Calculated properties

transition-state theory on PBE0-D3(BJ) gives the gas-phase reaction Ta(NtBu)(NEtMe)3 → Ta(NtBu)H(NEtMe)2 + MeN=CHMe (remark: not checked against measurements) a log10 of the high-pressure-limit unimolecular rate constant k∞ in s⁻¹ at 200 °C of -7.7, a log10 of the high-pressure-limit unimolecular rate constant k∞ in s⁻¹ at 300 °C of -4.0 and a log10 of the high-pressure-limit unimolecular rate constant k∞ in s⁻¹ at 400 °C of -1.4. transition-state theory on CCSD(T)//PBE0-D3(BJ) predicts that the gas-phase reaction AsH2Et → AsH3 + C2H4 (remark: not checked against measurements) has a log10 of the high-pressure-limit unimolecular rate constant k∞ in s⁻¹ at 200 °C of -15.6, a log10 of the high-pressure-limit unimolecular rate constant k∞ in s⁻¹ at 300 °C of -10.5 and a log10 of the high-pressure-limit unimolecular rate constant k∞ in s⁻¹ at 400 °C of -6.9. transition-state theory on CCSD(T)//PBE0-D3(BJ) gives the gas-phase reaction Si(nBu)(NMe2)3 → SiH(NMe2)3 + C4H8 (C4H8: 1-butene) (remark: not checked against measurements) a log10 of the high-pressure-limit unimolecular rate constant k∞ in s⁻¹ at 200 °C of -25.5, a log10 of the high-pressure-limit unimolecular rate constant k∞ in s⁻¹ at 300 °C of -18.8 and a log10 of the high-pressure-limit unimolecular rate constant k∞ in s⁻¹ at 400 °C of -14.1. transition-state theory on ωB97M(2)//PBE0-D3(BJ) gives the gas-phase reaction Mg(OEt)2 → Mg(OH)(OEt) + C2H4 (remark: not checked against measurements) a log10 of the high-pressure-limit unimolecular rate constant k∞ in s⁻¹ at 200 °C of -15.4, a log10 of the high-pressure-limit unimolecular rate constant k∞ in s⁻¹ at 300 °C of -10.3 and a log10 of the high-pressure-limit unimolecular rate constant k∞ in s⁻¹ at 400 °C of -6.7. transition-state theory on ωB97M(2)//PBE0-D3(BJ) gives the gas-phase reaction Y(iBu)3 → YH(iBu)2 + Me2C=CH2 (remark: not checked against measurements; the saddle lies below the separated products) a log10 of the high-pressure-limit unimolecular rate constant k∞ in s⁻¹ at 200 °C of 5.9, a log10 of the high-pressure-limit unimolecular rate constant k∞ in s⁻¹ at 300 °C of 7.2 and a log10 of the high-pressure-limit unimolecular rate constant k∞ in s⁻¹ at 400 °C of 8.1. transition-state theory on PBE0-D3(BJ) gives the gas-phase reaction Zr(OEt)4 → Zr(OH)(OEt)3 + C2H4 (remark: not checked against measurements) a log10 of the high-pressure-limit unimolecular rate constant k∞ in s⁻¹ at 200 °C of -16.0, a log10 of the high-pressure-limit unimolecular rate constant k∞ in s⁻¹ at 300 °C of -10.7 and a log10 of the high-pressure-limit unimolecular rate constant k∞ in s⁻¹ at 400 °C of -6.9. transition-state theory on ωB97M(2)//PBE0-D3(BJ) gives the gas-phase reaction Pb(NEt2)2 → Pb(NHEt)(NEt2) + C2H4 (remark: not checked against measurements) a log10 of the high-pressure-limit unimolecular rate constant k∞ in s⁻¹ at 200 °C of -13.7, a log10 of the high-pressure-limit unimolecular rate constant k∞ in s⁻¹ at 300 °C of -9.0 and a log10 of the high-pressure-limit unimolecular rate constant k∞ in s⁻¹ at 400 °C of -5.6. transition-state theory on ωB97M-V//PBE0-D3(BJ) predicts that the gas-phase reaction TiH(OEt)3 → Ti(OEt)2 + EtOH (remark: not checked against measurements; the saddle lies below the separated products; unsure, as CCSD(T) disagrees; the program warned about an electronic state; the products need a change of spin) has a log10 of the high-pressure-limit unimolecular rate constant k∞ in s⁻¹ at 200 °C of -12.1, a log10 of the high-pressure-limit unimolecular rate constant k∞ in s⁻¹ at 300 °C of -7.6 and a log10 of the high-pressure-limit unimolecular rate constant k∞ in s⁻¹ at 400 °C of -4.4.